hydroxylated monoclinic HfO2(-111), with 2.3 terminal OH and 2.3 bridging OH per nm², C atom (in C5H9O2; bonded to 3 H and C; one of 3 alike) of reacted tBuCOOH (split into C5H9O2 (on Hf) and H (on O)), coverage 0.76 per nm² by r²SCAN on r²SCAN+rVV10 geometries (remark: other products may be lower) => ground-state q_Bader(C) 0.07 e, Bader atomic charge q(C) in the core-hole final state, hole charge counted -1.08 e, adsorbate Bader electron gain in the core-hole state (overstates charge transfer) 0.09, max–min spread in initial-state C 1s chemical shifts among like atoms 0.26 eV
bare (0001) surface of α-Al2O3, C atom (in C2H5; bonded to 3 H and C; one of 2 alike) of reacted AlEt3 (split into C2H5Al (on O) and 2 × C2H5 (on Al)), coverage 0.73 per nm² by r²SCAN on r²SCAN+rVV10 geometries (remark: other products may be lower) => ground-state q_Bader(C) 0.02 e, Bader atomic charge q(C) in the core-hole final state, hole charge counted -1.10 e, adsorbate Bader electron gain in the core-hole state (overstates charge transfer) 0.11